Computed values

BaAu2S4O16 (100) surface (space group C2/m), top layer 2 O, then S2O2, from the bulk band edges / HSE06 / ionization potential 9.88 eV
Ba2YAlO5 (barium yttrium aluminum oxide) (space group P2_1/c), (001) surface plane, top layer O, then O and Ba, from the bulk band edges / r²SCAN / ionization potential 5.53 eV